First-principles data

Calculations on SbVS4 (space group P-6m2) (spins alternating (10-10) planes) with vdW-DF-cx yield a net magnetic moment of 0.00 μB/atom.